Bi2SnAu (100) (space group Pmmn), 7.8 Å film
functional: mBEEF
remark: doubtful: it includes the strain energy of another functional's geometry
specific surface energy: 0.42 J m⁻²

orthorhombic CuGeO3, Pt substitutional on Ge (Pt_Ge), 1 in 8
functional: r²SCAN+D3(BJ)
remark: not the ground state
maximum atom-resolved spin moment: 0.707 Bohr magnetons

ZnHf2N (11-20) (space group R-3m), 4.8 Å film
functional: r²SCAN
electronic DOS in a window of about ±0.2 eV centered on the Fermi energy: 0.463 states/eV per atom

HgCaBr2 (11-20) (space group R-3m), 10.4 Å film
functional: r²SCAN+SOC
E_vac − E_CBM: 2.39 eV

Ca3PdIn3Ge2 (space group P31m), neutral Ge vacancy, 27-atom cell, from the pure elements
functional: HSE
remark: doubtful: it includes the strain energy of another functional's geometry
formation energy E_f: 1.12 eV

Zr3Hf4C7 (space group R3m), neutral missing Hf atom (v_Hf) (site 2 of 4), 42-atom cell, from the pure elements
functional: HSE
remark: doubtful: it includes the strain energy of another functional's geometry
formation energy E_f: 10.93 eV

ZnFe2MnN (space group P4/mmm), Cd substitutional on Fe (Cd_Fe), 1 in 12
functional: GGA-PBEsol
electronic DOS in a window of about ±0.4 eV centered on the Fermi energy: 0.838 states/eV per atom
spin polarization P close to the Fermi level: -21.14 %
net spin magnetisation per cell: 22.39 Bohr magnetons
maximum atom-resolved spin moment: 1.706 Bohr magnetons

SnAu4Mg2 (space group C2/m), neutral missing Sn atom (v_Sn), 42-atom cell, from the pure elements
functional: SevenNet-l3i5 (machine-learned potential)
formation energy E_f: 0.54 eV

CuScSeS (space group Cm)
functional: r²SCAN
bulk modulus B_0: 83 GPa

BiPtS (001) (space group P213), 6.3 Å film
functional: GGA-PBEsol
specific surface energy: 0.50 J m⁻²

ZrOTe (space group P4/nmm), 2D sheet, 1 layer
functional: HISS+SOC
ionisation energy: 5.67 eV

AuPdO2 (space group P63/mmc), Cu substitutional on Au (Cu_Au), 1 in 8
functional: BLYP
remark: doubtful: it includes the strain energy of another functional's geometry
substitutional energy: -0.51 eV